Calculated properties

## AgGaTeSe [I212121]
r2SCAN+rVV10 results
G: 16 GPa
modulus of elasticity in tension: 43 GPa

## Hf3InN [Cmcm]
r2SCAN results
G: 84 GPa
modulus of elasticity in tension: 212 GPa

## Rh2SnAs [Pmn2_1]
r2SCAN results
G: 64 GPa
modulus of elasticity in tension: 169 GPa

## Fe2WO6 [Pbcn]
r2SCAN+U+rVV10 results
G: 87 GPa
modulus of elasticity in tension: 229 GPa

## Hf2Fe3Ir [P6_3/mmc]
r2SCAN results
G: 87 GPa
modulus of elasticity in tension: 226 GPa

## MnCo3Si4 [R3]
r2SCAN results
G: 140 GPa
modulus of elasticity in tension: 349 GPa

## RbFeBP2O8(OH) [P2_1/c]
r2SCAN+U results
G: 28 GPa
modulus of elasticity in tension: 69 GPa

## PdRh2Se4 [Fd-3m]
r2SCAN results
G: 23 GPa
modulus of elasticity in tension: 66 GPa

## Ag8Zn3Sc4ZrF28 [P1]
r2SCAN results
G: 21 GPa
modulus of elasticity in tension: 55 GPa

## La4PtO8 [C2/m]
r2SCAN+U+rVV10 results
G: 43 GPa
modulus of elasticity in tension: 117 GPa

## AgZn2AlSe4 [I-42m]
r2SCAN results
G: 24 GPa
modulus of elasticity in tension: 64 GPa

## LaAgAl2 [Cmcm]
r2SCAN results
G: 37 GPa
modulus of elasticity in tension: 96 GPa

## Ca2Zn3Ge [Pmc2_1]
r2SCAN+rVV10 results
G: 40 GPa
modulus of elasticity in tension: 97 GPa

## Mn3FeGa4 [P4/mmm]
r2SCAN results
G: 65 GPa
modulus of elasticity in tension: 163 GPa

## AcVO3 [Pm-3m]
r2SCAN+rVV10 results
G: 107 GPa
modulus of elasticity in tension: 271 GPa

## NdMgNi4H4 [Pmn2_1]
r2SCAN results
G: 52 GPa
modulus of elasticity in tension: 136 GPa

## Lu3SiC [Cmcm]
r2SCAN results
G: 64 GPa
modulus of elasticity in tension: 157 GPa

## NaCaYCdF8 [I-4m2]
r2SCAN results
G: 38 GPa
modulus of elasticity in tension: 100 GPa

## Ge3AsTe6 [P21/m]
r2SCAN+rVV10 results
G: 14 GPa
modulus of elasticity in tension: 37 GPa

## LiCa3Sn3 [C2/m]
r2SCAN+rVV10 results
G: 29 GPa
modulus of elasticity in tension: 69 GPa

## Sc5Te2 [C2/m]
r2SCAN+rVV10 results
G: 41 GPa
modulus of elasticity in tension: 102 GPa

## TiNiOs [P6_3/mmc]
r2SCAN results
G: 103 GPa
modulus of elasticity in tension: 272 GPa

## AgBiTe [C2/m]
r2SCAN+rVV10 results
G: 8 GPa
modulus of elasticity in tension: 22 GPa

## SrRe2O8 [P-3m1]
r2SCAN results
G: 10 GPa
modulus of elasticity in tension: 25 GPa

## Sr23PbNb4O32 [Cm]
r2SCAN results
G: 51 GPa
modulus of elasticity in tension: 129 GPa

## YTa2N4 [Pnma]
r2SCAN results
G: 142 GPa
modulus of elasticity in tension: 356 GPa

## Sr2CuO2Cl [R-3m]
r2SCAN results
G: 21 GPa
modulus of elasticity in tension: 55 GPa

## LaMnAl11 [C2/m]
r2SCAN results
G: 47 GPa
modulus of elasticity in tension: 118 GPa

## Mg2In2Te5 [P-3m1]
r2SCAN+rVV10 results
G: 15 GPa
modulus of elasticity in tension: 38 GPa

## BaPd2Zn2 [I4/mmm]
r2SCAN+rVV10 results
G: 21 GPa
modulus of elasticity in tension: 58 GPa

## Ca3La3Pt4 [R-3]
r2SCAN+rVV10 results
G: 20 GPa
modulus of elasticity in tension: 53 GPa

## As2Te2S [R-3m]
r2SCAN+rVV10 results
G: 23 GPa
modulus of elasticity in tension: 58 GPa